First-principles data

Calculations on gaseous Ni(OH)(Me-amd) (name: (N,N'-dimethylacetamidinato)(hydroxo)nickel) with ωB97M-V//ωB97X-D3(BJ) yield a Ni 3d AO contribution to the excess-electron MO (optimized anion) of 82 %, a Ni 4s AO contribution to the excess-electron MO (optimized anion) of 12 % and an rms radius of the anion orbital holding the extra electron after geometry relaxation of 1.1 angstrom.
With ωB97M-V//ωB97X-D3(BJ), we obtain for gaseous Ni(MeCp)F (name: fluoro(methylcyclopentadienyl)nickel) a Ni 3d AO contribution to the excess-electron MO (optimized anion) of 73 %, a C 2p AO contribution to the excess-electron MO (optimized anion) of 13 %, a Ni 4s AO contribution to the excess-electron MO (optimized anion) of 11 % and an rms radius of the anion orbital holding the extra electron after geometry relaxation of 1.4 angstrom.